DFT results

formula & space group & case & functional & real part of the refractive index at 589 nm (provided the direct gap exceeds the photon energy) & Δn at 589 nm (for hν < direct E$_{g}$) \\
\hline
Re$_{3}$Se$_{4}$Br & P2$_{1}$/c & gap: G0W0, wavelength: 589, thickness: 500 & r2SCAN+rVV10 with independent particles and G0W0's gap, at 589 nm & 3.41 & 0.284 \\
K$_{2}$SnP$_{2}$ & Ibam & gap: HSE06, wavelength: 589, thickness: 500 & r2SCAN+rVV10 with independent particles and HSE06's gap, at 589 nm & 2.66 & 0.369 \\
double perovskite calcium orthotellurate & - & gap: HSE06, wavelength: 589, thickness: 500 & r2SCAN with independent particles and HSE06's gap, at 589 nm & 1.84 & 0.018 \\
TiSn$_{2}$O$_{6}$ & P4$_{2}$/mnm & gap: HSE06, wavelength: 589, thickness: 500 & r2SCAN with independent particles and HSE06's gap, at 589 nm & 2.13 & 0.123 \\
BaSiN2 & Cmce & gap: HSE06, wavelength: 589, thickness: 500 & r2SCAN with independent particles and HSE06's gap, at 589 nm & 2.22 & 0.028 \\
In2SiS3 & P-1 & gap: G0W0, wavelength: 589, thickness: 500 & r2SCAN with independent particles and G0W0's gap, at 589 nm & 3.01 & 0.300 \\
MgSb2O6 & P42/mnm & gap: G0W0, wavelength: 589, thickness: 500 & r2SCAN with independent particles and G0W0's gap, at 589 nm & 1.88 & 0.079 \\
ScIn(BO3)2 & R-3 & gap: HSE06, wavelength: 589, thickness: 500 & r2SCAN with independent particles and HSE06's gap, at 589 nm & 1.84 & 0.073 \\
ZrP2O7 & Pnnm & gap: HSE06, wavelength: 589, thickness: 500 & r2SCAN with independent particles and HSE06's gap, at 589 nm & 1.61 & 0.023 \\
Ca$_{4}$MgO$_{5}$ & I4 & gap: HSE06, wavelength: 589, thickness: 500 & r2SCAN with independent particles and HSE06's gap, at 589 nm & 1.83 & 0.002 \\
Zr$_{3}$TiMo$_{8}$O$_{32}$ & C2 & gap: own, wavelength: 589, thickness: 500 & r2SCAN with independent particles and r2SCANh's gap, at 589 nm & 2.33 & 0.212 \\
Ca$_{12}$Fe$_{8}$Zr$_{7}$TiSi$_{4}$O$_{48}$ & P$\bar{1}$ & gap: own, wavelength: 589, thickness: 500 & r2SCAN+U with independent particles and r2SCAN+U's gap, at 589 nm & 2.09 & 0.023 \\
m-lithium metazirconate & - & gap: HSE06, wavelength: 589, thickness: 500 & r2SCAN with independent particles and HSE06's gap, at 589 nm & 1.95 & 0.069 \\
Hf$_{3}$GeO$_{8}$ & I$\bar{4}$2m & gap: HSE06, wavelength: 589, thickness: 500 & r2SCAN with independent particles and HSE06's gap, at 589 nm & 2.08 & 0.067 \\